First-principles data

ScTiSi$_2$ (space group Pmn2$_1$)
functional: r2SCAN
calculated density: 3.78 g cm⁻³
energy relative to competing phases: 41 meV per atom
cohesive energy: 5.30 eV/atom
Fermi-level density of states: 0.61 per eV per atom

RbAgF$_5$ (space group P2$_1$)
functional: r2SCAN
highest magnetic moment on any atom: 0.33 Bohr magnetons
magnetization: 0.00 T
energy of the lowest non-ferromagnetic order relative to the ferromagnetic state: -24 meV per magnetic atom

LiSrAs (space group P6$_3$/mmc), NM calculation
functional: r2SCAN
heat of formation: -1.21 eV/atom

Tl$_2$CdGeSe$_4$ (space group I$\bar{4}$2m)
functional: HSE06 under pressure (with r2SCAN's cells and pressures)
dE_g/d(ln V) (HSE06): 3.13 eV
HSE06 volume deformation potential of the minimum direct band gap: 3.13 eV
magnitude of the band gap volume deformation potential (HSE06): 3.13 eV